We ran r2SCAN on ruthenium monosilicide (Pm3̄m) (stretched equally in all directions within (110), thickness unconstrained) and found that its small-strain biaxial modulus is 422 GPa.